Task: estimate the TASK result for PbHg3Te4 (P-43m, No. 215).
Answer: m_e* 0.24 m0

Task: estimate the r2SCAN+D3(BJ) result for wurtzite boron monophosphide (-3.6% [0001] uniaxial strain).
Answer: lowest optical-branch frequency at the BZ center (negative for an imaginary mode) 210.7 cm⁻¹, mean high-frequency relative permittivity 8.665, n_avg (long-wavelength limit, mean over directions) 2.944 and signed birefringence (n_ε − n_ω) 0.027
As measured, unstrained BP (F-43m) has an electronic permittivity of 7.8 (300 K) and a refractive index of 3.34 (at 458 nm, 298 K, Brewster angle).

Q: What does GGA-PBEsol give for HP-bismuth sesquioxide (biaxially strained by -1.6% in the (0001) plane) (remark: without LO-TO splitting)?
A: The highest phonon wavenumber at q = 0 (without LO–TO splitting) is 546 cm⁻¹.

Q: What does HSE12s+SOC give for TaTiC2 (Pmmn, No. 59)?
A: The density of electronic states g(E) within roughly 0.2 eV on either side of the Fermi level is 0.223 states/eV per atom.

Q: What does HSE give for Si2Ge3C (Imm2, No. 44) (biaxially strained by +0.5% in the (001) plane)?
A: The elastic strain energy is 0.550 meV per atom and the average in-plane stress (tensile positive) is 0.985 GPa.

Q: What does DFT-LDA give for 2H-copper aluminum dioxide (P63/mmc, No. 194) (biaxially strained by +1.6% in the (10-10) plane)?
A: The elastic strain energy is 7.655 meV per atom and the average in-plane stress (tensile positive) is 7.732 GPa.

Task: estimate the HSE result for Ba2GeO4 (I4/mmm) (+2% uniaxial strain along [001]).
Answer: average transverse strain -0.474 %

Q: What does GGA-PBEsol give for BaV2P2 (I4/mmm, No. 139)?
A: The density of electronic states g(E) within roughly 0.2 eV on either side of the Fermi level is 0.643 states/eV per atom, the modulus of rigidity (Hill average) is 44.45 GPa, the Hill-averaged Young's modulus is 114.3 GPa, the elastic constant C11 is 123.2 GPa, the elastic constant C12 is 91.74 GPa and the elastic constant C13 is 59.03 GPa.

Q: What does r2SCAN+rVV10 give for Ca2PdN2 (I4/mmm, No. 139)?
A: The atomic volume is 15.7 A^3/atom.

Q: What does r²SCAN give for ZrAgAl (P-6m2, No. 187) (-0.75% [0001] uniaxial strain)?
A: The average transverse strain is 0.234 %.

Task: estimate the SevenNet-l3i5+D3(BJ) (machine-learned potential) result for Rb2CaCdF6 (Fm-3m, No. 225) (remark: without LO-TO splitting).
Answer: highest phonon wavenumber at q = 0 (without LO–TO splitting) 485 cm⁻¹

Task: estimate the PET-MAD-S 1.6 (machine-learned potential) result for NaGaIn2F6 (R-3m, No. 166).
Answer: atomic volume 14.9 A^3/atom

Q: What does r²SCAN give for fcc platinum (+2.25% biaxial strain parallel to (111), zero out-of-plane strain) (remark: doubtful: the average over energy may be far from the value at the Fermi level itself, and can even change the other way)?
A: The density of electronic states g(E) within roughly 0.2 eV on either side of the Fermi level is 1.831 states/eV per atom.

Task: estimate the r²SCAN result for Cs2KLaI6 (Fm-3m).
Answer: crystallographic density D_x 3.679 g/cc, avg. NN distance r_NN 3.451 angstrom, length of lattice vector a 12.96 angstrom and mean Cs–neighbor distance (12 nearest neighbors) 4.582 angstrom

Q: What does r²SCAN give for VTiSiC3 (P3m1, No. 156) (P = 1.5 GPa)?
A: The atomic volume is 11.5 A^3/atom.

Task: estimate the SevenNet-0 (machine-learned potential) result for YTl2BiSe4 (P2/m, No. 10).
Answer: modulus of rigidity (Hill average) 14.34 GPa, Hill-averaged Young's modulus 37.79 GPa, highest zone-center phonon frequency of the computed cell 148.1 cm⁻¹, Poisson's ratio (Voigt–Reuss–Hill average) 0.318, longitudinal wave velocity of the polycrystalline aggregate 2.768 km/s and shear sound speed (polycrystalline) 1.430 km/s

Q: What does PBEsol+SOC give for TiVI6 (P-31m, No. 162) (remark: not the ground state)?
A: The total magnetic moment per atom is 0.34 μB/atom.

Task: estimate the optB88-vdW result for CdZn7S5Se3 (P3m1, No. 156).
Answer: atomic volume 22.4 A^3/atom

Task: estimate the GGA-PBEsol result for Au4SnSiBi4 (Pm) (+1.5% biaxial strain in the (001) plane).
Answer: length of lattice vector a 5.738 angstrom, unit-cell parameter b 4.122 angstrom, length of lattice vector c 10.70 angstrom, crystallographic density D_x 11.62 g/cc, avg. NN distance r_NN 2.701 angstrom and shortest center-to-vertex distance in the Si coordination polyhedron 2.405 angstrom

Task: estimate the PET-OMat-S (machine-learned potential) result for Ru2CoAl4 (R-3m, No. 166) (+1% [11-20] uniaxial strain).
Answer: atomic volume 14.5 A^3/atom

Task: estimate the DFT-LDA result for Ge3SeTe2 (P3m1, No. 156).
Answer: lowest optical-branch frequency at the BZ center (negative for an imaginary mode) 65.08 cm⁻¹

Task: estimate the r²SCAN result for TiV4AlC2 (P-6m2).
Answer: crystallographic density D_x 5.181 g/cc, avg. NN distance r_NN 2.208 angstrom, length of lattice vector a 2.882 angstrom, length of lattice vector c 13.49 angstrom and avg. NN distance at the V site (3 neighbors) 2.015 angstrom

Task: estimate the r²SCAN result for BaSrIn2O6 (Fm-3m).
Answer: formation energy per atom -1.96 eV per atom

Task: estimate the GGA-PBEsol result for Zn4SSe2Te (I-42m) (-2% uniaxial strain along [001]).
Answer: atomic volume 22.7 A^3/atom